First-principles data

| crystal | system | method | remark | shortest adsorbate–surface I–Ru distance [Å] | d_max(I–Ru_surf) [Å] | Δz above the uppermost heavy atom of the adsorbate-free surface [Å] |
|---|---|---|---|---|---|---|
| bare Ru(0001) surface | I atom (bonded to 3 Ru of the surface) of reacted HI (split into I (on Ru) and H (on Ru)), adsorbed at an areal density of 0.99/nm² | r²SCAN+rVV10 | other products may be lower | 2.71 | 2.72 | 2.2 |